First-principles data

[rev-vdW-DF2] Ga2In2P2SbAs (P1) (remark: doubtful: it includes the strain energy of another functional's geometry): E − E(Pm order, 62% unlike pairs) = 11.40 meV per atom
[SCAN] In4NPAs2 (P1) (remark: doubtful: it includes the strain energy of another functional's geometry): E − E(Pm order, 62% unlike pairs) = 5.270 meV per atom